Simulation summary

According to RPBE, a (0001)-oriented C3 Ga1 Nb4 surface (P63/mmc) (slab: large) has an energy of oxygen adsorption with the revised Perdew–Burke–Ernzerhof (RPBE) functional of -1.843 eV. At the r²SCAN level, Al1 B4 Cr2 V1 (Pmmm) (no spin) shows a formation energy of -0.6 eV atom⁻¹. At the r²SCANh level, As12 Sb4 Si7 Sn1 Zn8 (P1) shows a net magnetization of 0.0 μB/atom. At the r²SCAN level, Cu2 La2 Mg1 (P4/mbm) shows a net magnetization of 0.0 μB/atom. At the r²SCAN+rVV10 level, Cs8K8Pb15RhCl48 (P-1) shows a B0 of 21 GPa. According to r²SCAN, K3 O4 V1 (I-42m) has a B0 of 38 GPa. At the r²SCAN level, a neutral vacancy on the oxygen sublattice in ordered Sr0.8Ca0.2O (C2/m) shows a net magnetic moment of the vacancy supercell relative to the pristine supercell of 0.00 Bohr magnetons. At the the study of a defect (r²SCAN, against HSE06's band edges) level, Cu on Mg's site in rock-salt MgS (Fm-3m) shows a formation energy of the defect with the Fermi level at mid-gap, under growth conditions that favour it of 0.67 eV. At the r²SCAN level, β-NaGaO2 (temperature: 300, carriers: electrons, doping: 19) shows a longitudinal modulus CL as entered in AMSET of 128 GPa. According to r²SCAN+rVV10, a (0001)-oriented Ca1 Sb2 Te4 surface (R-3m) has an ionisation energy of 5.3 eV. According to r²SCAN, a (10-14)-oriented C2 Hf1 Ta1 surface (R-3m) has a specific surface energy of 1.8 J/m². According to r²SCAN, Au1 Pt8 S8 Sn7 (P1) has a B0 of 127 GPa.